Relaxed structures from a DFT study of CH3 adsorbed on Al/Rh-terminated RhAl(110) precovered with 9.9 Al per nm²

They can include metastable forms and reference structures, such as a clean host or a free molecule. Learned potentials proposed many of the starting structures, and made any amorphous part.

A slab (Al42CH3Rh32), relaxed in rev-vdW-DF2 with the first 32 atoms held:
78
Lattice="10.3569 0 0 -3.4523 9.7646 0 0 0 25" pbc="T T F"
Rh 0.863 1.221 6
Al 3.452 1.221 6
Rh 6.042 1.221 6
Al 8.631 1.221 6
Al 0 3.662 6
Rh 2.589 3.662 6
Al 5.178 3.662 6
Rh 7.768 3.662 6
Rh -0.863 6.103 6
Al 1.726 6.103 6
Rh 4.315 6.103 6
Al 6.905 6.103 6
Al -1.726 8.544 6
Rh 0.863 8.544 6
Al 3.452 8.544 6
Rh 6.042 8.544 6
Al 0 0 8.114
Rh 2.589 0 8.114
Al 5.178 0 8.114
Rh 7.768 0 8.114
Rh -0.863 2.441 8.114
Al 1.726 2.441 8.114
Rh 4.315 2.441 8.114
Al 6.905 2.441 8.114
Al -1.726 4.882 8.114
Rh 0.863 4.882 8.114
Al 3.452 4.882 8.114
Rh 6.042 4.882 8.114
Rh -2.589 7.324 8.114
Al 0 7.324 8.114
Rh 2.589 7.324 8.114
Al 5.179 7.324 8.114
Rh 0.86 1.224 10.229
Al 3.438 1.21 10.224
Rh 6.038 1.225 10.191
Rh 2.585 3.651 10.183
Al 5.185 3.683 10.222
Rh 7.772 3.667 10.231
Rh -0.865 6.105 10.213
Al 1.722 6.095 10.222
Rh 4.304 6.112 10.214
Rh 0.861 8.53 10.198
Rh 6.057 8.546 10.216
Al 3.461 8.556 10.234
Al 8.635 1.225 10.261
Al -0.002 3.643 10.26
Al 6.916 6.109 10.261
Al -1.718 8.534 10.267
Al 6.872 2.433 12.323
Rh 4.296 2.471 12.282
Al -1.638 4.858 12.34
Rh 0.915 4.928 12.299
Al 5.182 7.332 12.303
Al -3.377 9.739 12.335
Al 1.747 9.722 12.303
Rh 7.723 0.019 12.361
Rh 2.656 0.055 12.357
Rh 9.464 2.383 12.435
Al 1.686 2.486 12.433
Al 3.443 4.847 12.352
Rh 6.001 4.918 12.383
Rh 2.574 7.315 12.369
Rh 7.766 7.283 12.418
Al -0.033 7.354 12.4
Al 3.74 1.123 14.331
Al 5.294 3.486 14.428
Al 1.727 6.012 14.37
Al 3.67 8.38 14.422
Al 9.114 0.759 14.576
Al 8.31 3.221 14.646
Al 7.442 5.664 14.574
Al 6.671 8.122 14.637
Al 4.813 6.032 14.906
Al 6.457 1.115 14.999
H -0.03 5.989 16.226
C 1.073 6.028 16.228
H 1.439 5.148 16.782
H 1.387 6.928 16.778

A slab (Al42CH3Rh32), relaxed in rev-vdW-DF2 with the first 32 atoms held:
78
Lattice="10.3569 0 0 -3.4523 9.7646 0 0 0 25" pbc="T T F"
Rh 0.863 1.221 6
Al 3.452 1.221 6
Rh 6.042 1.221 6
Al 8.631 1.221 6
Al 0 3.662 6
Rh 2.589 3.662 6
Al 5.178 3.662 6
Rh 7.768 3.662 6
Rh -0.863 6.103 6
Al 1.726 6.103 6
Rh 4.315 6.103 6
Al 6.905 6.103 6
Al -1.726 8.544 6
Rh 0.863 8.544 6
Al 3.452 8.544 6
Rh 6.042 8.544 6
Al 0 0 8.114
Rh 2.589 0 8.114
Al 5.178 0 8.114
Rh 7.768 0 8.114
Rh -0.863 2.441 8.114
Al 1.726 2.441 8.114
Rh 4.315 2.441 8.114
Al 6.905 2.441 8.114
Al -1.726 4.882 8.114
Rh 0.863 4.882 8.114
Al 3.452 4.882 8.114
Rh 6.042 4.882 8.114
Rh -2.589 7.324 8.114
Al 0 7.324 8.114
Rh 2.589 7.324 8.114
Al 5.179 7.324 8.114
Rh 0.86 1.224 10.229
Al 3.438 1.21 10.224
Rh 6.038 1.225 10.191
Rh 2.585 3.651 10.183
Al 5.185 3.683 10.222
Rh 7.772 3.667 10.231
Rh -0.865 6.105 10.213
Al 1.722 6.095 10.222
Rh 4.304 6.112 10.214
Rh 0.861 8.53 10.198
Rh 6.057 8.546 10.216
Al 3.46 8.555 10.234
Al 8.635 1.225 10.261
Al -0.002 3.643 10.26
Al 6.916 6.109 10.261
Al -1.718 8.534 10.267
Al 6.872 2.432 12.323
Rh 4.296 2.471 12.282
Al -1.638 4.858 12.34
Rh 0.915 4.927 12.299
Al 5.182 7.332 12.303
Al -3.377 9.739 12.335
Al 1.747 9.722 12.303
Rh 7.723 0.019 12.361
Rh 2.656 0.055 12.357
Rh 9.464 2.383 12.435
Al 1.686 2.486 12.433
Al 3.443 4.847 12.352
Rh 6.001 4.918 12.382
Rh 2.574 7.315 12.369
Rh 7.765 7.283 12.418
Al -0.033 7.354 12.4
Al 3.741 1.123 14.331
Al 5.294 3.487 14.428
Al 1.728 6.011 14.371
Al 3.668 8.38 14.422
Al 9.114 0.759 14.576
Al 8.311 3.221 14.646
Al 7.44 5.664 14.574
Al 6.67 8.121 14.637
Al 4.81 6.032 14.906
Al 6.458 1.116 15.001
H -0.033 6.014 16.221
C 1.071 6.019 16.227
H 1.405 5.118 16.765
H 1.41 6.898 16.795

A slab (Al42CH3Rh32), relaxed in rev-vdW-DF2 with the first 32 atoms held:
78
Lattice="10.3569 0 0 -3.4523 9.7646 0 0 0 25" pbc="T T F"
Rh 0.863 1.221 6
Al 3.452 1.221 6
Rh 6.042 1.221 6
Al 8.631 1.221 6
Al 0 3.662 6
Rh 2.589 3.662 6
Al 5.178 3.662 6
Rh 7.768 3.662 6
Rh -0.863 6.103 6
Al 1.726 6.103 6
Rh 4.315 6.103 6
Al 6.905 6.103 6
Al -1.726 8.544 6
Rh 0.863 8.544 6
Al 3.452 8.544 6
Rh 6.042 8.544 6
Al 0 0 8.114
Rh 2.589 0 8.114
Al 5.178 0 8.114
Rh 7.768 0 8.114
Rh -0.863 2.441 8.114
Al 1.726 2.441 8.114
Rh 4.315 2.441 8.114
Al 6.905 2.441 8.114
Al -1.726 4.882 8.114
Rh 0.863 4.882 8.114
Al 3.452 4.882 8.114
Rh 6.042 4.882 8.114
Rh -2.589 7.324 8.114
Al 0 7.324 8.114
Rh 2.589 7.324 8.114
Al 5.179 7.324 8.114
Rh 0.873 1.218 10.208
Al 3.451 1.214 10.229
Rh 6.039 1.231 10.204
Al 8.631 1.218 10.224
Al 0.011 3.653 10.241
Rh 2.583 3.664 10.212
Al 5.19 3.679 10.245
Rh 7.761 3.66 10.21
Rh -0.849 6.106 10.218
Rh 4.3 6.103 10.224
Rh 0.86 8.527 10.206
Al 3.452 8.547 10.228
Rh 6.052 8.547 10.207
Al 1.714 6.084 10.252
Al 6.9 6.114 10.251
Al -1.723 8.538 10.256
Al 8.616 4.905 12.221
Al 0.067 0.005 12.343
Rh 2.655 0.043 12.347
Rh 7.745 0.012 12.327
Rh -0.839 2.393 12.337
Rh 4.339 2.449 12.324
Al 5.169 7.329 12.298
Al 1.767 9.719 12.307
Al 6.945 2.446 12.415
Al 1.742 2.45 12.409
Al 3.443 4.834 12.382
Rh 0.852 4.863 12.449
Rh 6.024 4.912 12.424
Al -0.049 7.349 12.421
Rh 2.552 7.289 12.376
Rh 7.739 7.339 12.399
Al 3.726 1.029 14.343
Al -0.727 3.823 14.402
Al 1.79 6.054 14.436
Al 3.66 8.431 14.408
Al 8.975 1.042 14.529
Al 5.276 3.495 14.469
Al 7.579 5.655 14.566
Al 6.587 8.229 14.614
Al 4.917 6.057 14.881
Al 6.335 1.117 15.152
C 1.232 6.253 16.322
H 0.163 6.522 16.364
H 1.803 7.034 16.846
H 1.361 5.312 16.88
